{"formula": "initially unpassivated molybdenum (211) surface with bromine adsorbed to an areal density of 12.4 atoms/nm²", "case": "simulation cell with a 0.97 nm² cross-section parallel to the surface", "xc": "r2SCAN+rVV10", "remark": "a rebuilt layer, which a real surface needn't reach; r2SCAN+rVV10's magnetism here may be an artefact", "broken back-bond count per simulation cell": 5}
{"formula": "N-adsorbed NiSi(010) (7.1 atoms/nm² on the bare surface, Pnma setting with b shortest)", "case": "simulation cell with a 1.13 nm² cross-section parallel to the surface", "xc": "r2SCAN+rVV10", "remark": "a rebuilt layer, which a real surface needn't reach; the starting surface has a lower form", "broken back-bond count per simulation cell": 12}
{"formula": "AlN(0001):F (3 F per 4 top Al) + 1.0 HF nm⁻²", "case": "simulation cell with a 1.00 nm² cross-section parallel to the surface", "xc": "r2SCAN+rVV10", "remark": "a rebuilt layer, which a real surface needn't reach; the polar slab has an unscreened field", "broken back-bond count per simulation cell": 3}